compound	method	remark	standard deviation over sites of the Fermi level, counted upwards from the conduction band minimum, at which the ion takes two electrons and parts into a neutral O vacancy and a distant ion (charge +1) [eV]
fluorine substituting for oxygen in amorphous indium gallium zinc oxide (In:Ga:Zn = 2:3:1)	DD-PBE0	a learned potential made the glass; not checked against measurements; some of the neutral vacancies are shallow in r2SCAN, and may ionise in a larger cell	0.28
fluorine substituting for oxygen in amorphous indium gallium zinc oxide (In:Ga:Zn = 1:4:1)	DFT-r2SCAN	a learned potential made the glass; not checked against measurements; some of the neutral vacancies are shallow in r2SCAN, and may ionise in a larger cell	0.26